Simulation summary

r2SCAN predicts that a (11-20)-oriented surface of Hg1 Mg2 Se5 Zn2 [R3m, no. 160] (film 4.1 angstroms in thickness) has a surface energy γ of 0.3 J/m2.

EAM (force field) gives a (10-11)-oriented surface of Ag2 Pt3 [R-3m, no. 166] (film 4.8 angstroms in thickness) a surface energy γ of 1.9 J/m2.

SCAN+rVV10 gives the (11-20) surface of LaAuO [R-3m] (10.1 Å film) (remark: doubtful: it includes the strain energy of another functional's geometry) a surface energy γ of 0.9 J/m2.

PET-OMAD-S (machine-learned potential) predicts that a (010)-oriented surface of Nb1 P1 Ta2 [Cmcm, no. 63] (film 4.8 angstroms in thickness) has a surface energy γ of 2.6 J/m2.

LDA+U predicts that a (11-20)-oriented surface of rosiaite-type MnSb2O6 (film 10.4 angstroms in thickness) (remark: doubtful: it includes the strain energy of another functional's geometry) has a surface energy γ of 1.6 J/m2.

PBEsol gives a (110)-oriented surface of Bi3 Mg8 Pt2 [Cmmm, no. 65] (film 15.3 angstroms in thickness) a surface energy γ of 0.7 J/m2.

r²SCAN+SOC gives a (100)-oriented surface of La2 Sb1 Te3 [P4/nmm, no. 129] (film 11.1 angstroms in thickness) (remark: doubtful: it includes the strain energy of another functional's geometry) a surface energy γ of 0.7 J/m2.

HSEsol predicts that a (10-10)-oriented surface of Bi2 S1 Y3 [P-3m1, no. 164] (film 14.6 angstroms in thickness) (remark: doubtful: it includes the strain energy of another functional's geometry) has a surface energy γ of 1.3 J/m2.